First-principles data

Calculations on monoclinic C₁₃H₁₂N₄O in P2₁, monoclinic with r2SCAN+rVV10 yield an average C Bader charge of 0.34 e, an average H Bader charge of 0.08 e, an average O Bader charge of -1.14 e and an average N Bader charge of -1.04 e.
With r2SCAN+rVV10, we obtain for monoclinic rubidium copper scandium telluride (RbCu₂Sc₃Te₆) in C2/m, monoclinic a hole mass along the b-axis of 0.13 mₑ, a hole eff. mass (2° from [10−1]) of 0.40 mₑ and a m_h* (25° from c*) of 1.3 mₑ.
Calculations on orthorhombic calcium manganese oxide (Ca₂Mn₂O₅) in Ima2, orthorhombic with r2SCAN+U yield a distance between the nearest manganese and oxygen atoms of 1.92 Å and a distance between the nearest calcium and oxygen atoms of 2.29 Å.
With DFT-r2SCAN, we obtain for orthorhombic Ba₈Si₆Bi in Pbcn, orthorhombic an enthalpy of formation of -0.64 eV atom⁻¹.
Calculations on orthorhombic intermetallic La₂Ni₂Sn in Cmmm, orthorhombic with DFT-r2SCAN (remark: metallic, and in good metals electrons carry most of the heat) yield a K/G of 3.60, a longitudinal elastic wave velocity (v_l) of 3.60 km s⁻¹, a sound velocity v_T (shear mode) of 1.62 km s⁻¹, an average sound velocity of 1.83 km s⁻¹, a Debye temp. of 191 K and a glass limit of κ_lat of 0.47 W/(m·K).
With DFT-HSE06, we obtain for monoclinic nickel rhodium telluride (Ni₃Rh₂Te₈) in C2/m, monoclinic a calculated electronic band gap of 0.00 eV.
Calculations on orthorhombic sodium manganese chloride (Na₂MnCl₅) in Cmcm, orthorhombic with r2SCAN+U+rVV10 yield an enthalpy of formation of -1.64 eV atom⁻¹.
With r2SCAN+rVV10, we obtain for orthorhombic Ba₆Sb₃O in Cmc2₁, orthorhombic a distance between the nearest barium and oxygen atoms of 2.50 Å and a distance between the nearest barium and antimony atoms of 3.42 Å.
With DFT-r2SCAN, we obtain for tetragonal AlAsO₄ (aluminium arsenate) in I-4, tetragonal an elastic shear modulus of 19.2 GPa, an elastic modulus (E) of 45.0 GPa, a Poisson's ratio of 0.17, a crystallographic density D_x of 2.82 g/cm^3, a hydrostatic bulk modulus of 22.1 GPa and a universal anisotropy factor A_U of 0.82. Experiment gives AlAsO4 (alarsite, P3121) a density of 3.32 g/cm³. Experiment gives AlAsO4 (trigonal, P3121) a bulk modulus of 36 GPa.
Calculations on hexagonal intermetallic LiRh in P-6m2, hexagonal with DFT-r2SCAN yield an EFG tensor eigenvalue V_zz for Li of -0.25 ×10²¹ V/m², a η_Q(Li) of 0.00, an unsigned quadrupole coupling constant (QCC) of Li of 0.244 MHz and a highest Li NQR frequency of 0.122 MHz.
Calculations on K3MgIr2O9 in P63/mmc with DFT-r2SCAN yield an electronic density of states at the Fermi level N(E_F) of 0.19 per eV per atom.
Calculations on monoclinic sodium copper tin sulfide (NaCuSnS₃) in P2₁/m, monoclinic with DFT-r2SCAN yield a distance between the nearest copper and sulfur atoms of 2.28 Å, a distance between the nearest tin and sulfur atoms of 2.52 Å and a distance between the nearest sodium and sulfur atoms of 2.78 Å.
Calculations on monoclinic PdNi₃Ti₂ZrAs₄ in Pm, monoclinic with DFT-r2SCAN yield an enthalpy of formation of -0.78 eV atom⁻¹.
With DFT-r2SCAN, we obtain for tetragonal intermetallic URh₅Zn₂ in I4/mmm, tetragonal a total magnetic moment per atom of 0.06 Bohr magnetons per atom.
Calculations on monoclinic intermetallic SrPt₂SnBi in P2₁/m, monoclinic with r2SCAN+rVV10 yield a Sr 4d partial density of states at the Fermi level per eV per Sr atom of 0.31, a Pt 5d partial density of states at the Fermi level per eV per Pt atom of 0.30, a Sn 5s partial density of states at the Fermi level per eV per Sn atom of 0.056, a Sn 5p partial density of states at the Fermi level per eV per Sn atom of 0.52, a Bi 6s partial density of states at the Fermi level per eV per Bi atom of 0.061 and a Bi 6p partial density of states at the Fermi level per eV per Bi atom of 0.46.
Calculations on triclinic Ni(NO₃)₂·6H₂O in P-1, triclinic with DFT-HSE06 yield a largest sphere-integrated Ni moment magnitude of 1.74 μB.
Calculations on BaIr2Ga2B in P4/mmm with DFT-r2SCAN yield an electron occupation of the 5p subshell per barium atom of 5.9, a barycentre of the filled part of the Ba 5p band referenced to the Fermi energy of -13.96 eV, an electron occupation of the 5d subshell per iridium atom of 7.9, a barycentre of the filled part of the Ir 5d band referenced to the Fermi energy of -4.13 eV, an electron occupation of the 4s subshell per gallium atom of 1.4 and a barycentre of the filled part of the Ga 4s band referenced to the Fermi energy of -6.98 eV.
Calculations on cubic SnZrCaBaO₆ in F-43m, cubic with DFT-r2SCAN yield a distance between the nearest tin and oxygen atoms of 2.04 Å, a distance between the nearest zirconium and oxygen atoms of 2.07 Å, a distance between the nearest barium and oxygen atoms of 2.91 Å and a distance between the nearest calcium and oxygen atoms of 2.91 Å.
With DFT-r2SCAN, we obtain for orthorhombic erbium chromium boride (ErCrB₄) in Pbam, orthorhombic an average Er Bader charge of 1.69 e, an average Cr Bader charge of 0.89 e and an average B Bader charge of -0.65 e.
Calculations on tetragonal intermetallic MgV₂Pd₉ in P4/mmm, tetragonal with DFT-r2SCAN yield a ħω_p of 3.27 eV, a root mean square (RMS) electron velocity on the Fermi surface of 2.65 ×10⁵ m/s, a ρ_0λ product of 13.7 ×10⁻¹⁶ Ω m², a ħω_p,min of 1.92 eV, a maximum plasma frequency of 3.76 eV and a ρλ product along the best axis of 10.8 ×10⁻¹⁶ Ω m².
With DFT-r2SCAN, we obtain for rhombohedral intermetallic Ni₄CuZn₃ in R-3m, rhombohedral an average volume of nickel atoms by Bader partitioning of 11.7 Å^3, an average volume of copper atoms by Bader partitioning of 11.1 Å^3 and an average volume of zinc atoms by Bader partitioning of 10.9 Å^3.
With DFT-r2SCAN, we obtain for monoclinic intermetallic Ba₂Ca₃Sn₄ in P2₁/c, monoclinic a DOS(E_F) (with SOC) of 0.86 per eV per atom.
With DFT-HSE06, we obtain for trigonal potassium scandium plutonium chloride (KScPuCl₆) in P-31c, trigonal a calculated electronic band gap of 1.09 eV.
With DFT-r2SCAN, we obtain for tetragonal barium lanthanum sulfide (BaLa₅S₈) in I-4, tetragonal an interband ε_2 at 3 eV of 1.6 and an interband ε_2 at 5 eV of 8.5.
Calculations on hexagonal Zr₅GeBi₃ in P6₃/mcm, hexagonal with DFT-r2SCAN yield an electron occupation of the 4d subshell per zirconium atom of 3.3, a barycentre of the filled part of the Zr 4d band referenced to the Fermi energy of -2.31 eV, an electron occupation of the 4s subshell per germanium atom of 1.3, a barycentre of the filled part of the Ge 4s band referenced to the Fermi energy of -9.42 eV, an electron occupation of the 4p subshell per germanium atom of 2.9 and a barycentre of the filled part of the Ge 4p band referenced to the Fermi energy of -3.36 eV.
Calculations on monoclinic thallium silver bismuth fluoride (Tl₂AgBiF₆) in C2/m, monoclinic with DFT-r2SCAN yield a hole effective mass m_h* at 2° from the (100) normal of 0.69 mₑ, a hole band mass in a direction inclined at 2° to [001] of 1.9 mₑ and a hole mass along the b-axis of 2.3 mₑ.
Calculations on orthorhombic titanium iron silicide (TiFeSi₂) in Immm, orthorhombic with DFT-r2SCAN yield a Ti 3d partial density of states at the Fermi level per eV per Ti atom of 0.73, a Fe 3d partial density of states at the Fermi level per eV per Fe atom of 0.67 and a Si 3p partial density of states at the Fermi level per eV per Si atom of 0.10.
Calculations on triclinic rubidium sodium silver fluoride (RbNa₂AgF₈) in P-1, triclinic with DFT-r2SCAN yield an electron DOS mass m_de of 12 mₑ, a conduction-band effective DOS at room temperature of 1.1e+21 cm⁻³, a separation between the lowest conduction band and the next one of the same spin of 0.24 eV, a hole DOS effective mass of 20 mₑ, a N_V (300 K) of 2.3e+21 cm⁻³ and a splitting between the top valence band and the next same-spin band of 0.82 eV.
With DFT-r2SCAN, we obtain for cubic barium silver bismuth oxide (Ba₄AgBi₃O₁₂) in Im-3m, cubic an elastic shear modulus of 57.3 GPa, an elastic modulus (E) of 148 GPa, a Poisson's ratio of 0.29, a crystallographic density D_x of 7.74 g/cm^3, a hydrostatic bulk modulus of 116 GPa and a universal anisotropy factor A_U of 0.08.
With DFT-r2SCAN, we obtain for V2Pd4Cu3 in C2/m a V 3d partial density of states at the Fermi level per eV per V atom of 1.64, a Pd 4d partial density of states at the Fermi level per eV per Pd atom of 0.30 and a Cu 3d partial density of states at the Fermi level per eV per Cu atom of 0.15.
Calculations on SrLaPt4 in F-43m with DFT-r2SCAN yield a DOS(E_F) (with SOC) of 0.80 per eV per atom.
With r2SCAN shifted to the HSE06 gap, we obtain for TbAgCr2O8 in I-4m2 (remark: 4f levels left out) a calculated blueshift of the absorption onset from the bandgap of 0.44 eV, an energy at which direct absorption first reaches 10 per micrometre of 3.13 eV, an α_direct at λ = 589 nm of 0.00 per μm and an ideal solar conversion efficiency of a 0.5 micron thick PV cell without phonon-assisted absorption of 6.7 %.